Calculated properties

Within DFT (r2SCAN), La6As2SbP3 (#12) is found to have an average volume per atom of 29.7 Å^3/atom. Lead at the gallium position in Sc4Ru2NiGa (#166) (1/4 substitution) was studied in DFT (PBEsol), where its average DOS within approximately ±0.4 eV of the Fermi level equals 0.560 states/eV per atom. Within DFT (r2SCAN), the (100) surface of TiCrN (P4/nmm) (4.4 Å film) (remark: doubtful) is found to have an electron work function of 3.76 eV. Within HSEsol, the (001) surface of CoCu2Al8 (#12) (t_film = 5.0 Å) is found to have an electron work function of 4.14 eV. RuCo4Cu9 (#187) was studied in hybrid DFT (HSE06) (remark: doubtful), where its E_f equals 0.08 eV per atom. The (11-20) surface of SrZnO2 (R-3m) (7.6 Å film) was studied in MACE-MPA-0+D3(BJ) (machine-learned potential), where its surface energy γ equals 0.78 J m-2. Within hybrid DFT (HSE06), tellurium at the arsenic position (site 1 of 2) in In2Ga2PAs3 (#5) (1/12 substitution) is found to have a calculated HOMO-LUMO gap of 0.000 eV. Indium at the yttrium position in Y3BiO6 (#148) (1/12 substitution) was studied in DFT (r2SCAN), where its substitution energy E_sub equals 5.46 eV. Within hybrid DFT (HSE06), In substituting for Sb in Hf3Ti7Ga3Sb3 (P-62m) (1 in 6) is found to have a substitution energy E_sub of 1.47 eV. Within DFT (LDA), the (110) surface of AuAl (#129) (t_film = 10.0 Å) is found to have an average DOS within approximately ±0.2 eV of the Fermi level of 0.246 states/eV per atom. Re substituting for Pd (site 1 of 2) in D022 NbPd3 (I4/mmm) (1 in 27) was studied in hybrid DFT (HSE06), where its substitution energy E_sub equals 1.54 eV. A neutral chlorine vacancy defect (site 1 of 2) in Na2PbCdCl6 (#146) (30-atom supercell) was studied in TASK, where its M_tot per cell equals 1.004 μ_B and its largest atomic spin magnetic moment equals 0.310 μ_B.